Within harmonic transition-state theory on rev-vdW-DF2, the reaction RhCl(PF3)2* → Rh(PF3)2* + Cl* on Rh(211) precovered with 7.9 CH3 per nm² (1.78 nm² cell) (remark: this method missed its lab check on clean surfaces' barriers; the barrier may be too high, as the path starts above the reactants' lowest state; the saddle has no imaginary mode on a rigid slab; the layer rearranges into a higher form than its reference, and a lower one may exist; the search may have missed a lower arrangement of the layer; may be too fast, as any rise to the separated fragments isn't counted) is found to have a log10 of the reaction probability per collision from the gas (300 °C, if the layer doesn't block it) of -4.6.